trigonal Bi1 O6 Sb1 Sr1 in P312 by GGA-PBEsol => volume 15.2 Å³ per atom
Ge2ZrTiO8 in C222 by SevenNet-l3i5 (machine-learned potential) => formation enthalpy -2.30 eV per atom
Ti3Co3Ge2Si in P-62m, As substituting for Ge, 25% As by GGA-PBE (remark: doubtful) => net magnetic moment of the simulation cell (spin only) 1.163 μ_B, largest atomic spin magnetic moment 0.286 μ_B
YSc7In4N12 in I4mm by r2SCAN+rVV10 => formation enthalpy -1.45 eV per atom
TiNbRu2 in Fm-3m by LDA (remark: doubtful: it includes the strain energy of another functional's geometry) => formation enthalpy -0.45 eV per atom
trigonal Hf1 N3 Zr2 in P-3m1, neutral N monovacancy (site 3 of 3), 36-atom host supercell by GGA-PBE => density of states within about 0.4 eV of the Fermi energy 0.324 states/eV per atom
triclinic ordered W0.25Mo0.75S2 in P1, Sc dopant on a Mo site (site 2 of 3), substituted fraction x = 1/12 by HSE (remark: doubtful) => net magnetic moment of the simulation cell (spin only) 0.500 μ_B, largest atomic spin magnetic moment 0.127 μ_B
tetragonal ordered Sn0.5Ge0.5Se2 in I-4, +0.8% biaxial strain in the (001) plane by HSE => calculated widest band gap in the vicinity of the Fermi level 2.230 eV, calculated energy gap between occupied and unoccupied states 2.230 eV